Calculated properties

1. Cu2Bi2O2SSe (P4mm): SOGGA (remark: doubtful: it includes the strain energy of another functional's geometry) ΔH_f -0.7 eV per atom